{"formula": "tetragonal Ga14AlSn", "sg": "P4/mmm, #123", "xc": "DFT (r2SCAN)", "mean Bader charge on gallium atoms [e]": -0.04, "mean Bader charge on aluminum atoms [e]": 0.57, "mean Bader charge on tin atoms [e]": 0.05}
{"formula": "monoclinic RhF4", "sg": "P2_1/c, #14", "xc": "r2SCAN+rVV10", "mean Bader charge on rhodium atoms [e]": 2.01, "mean Bader charge on fluorine atoms [e]": -0.50}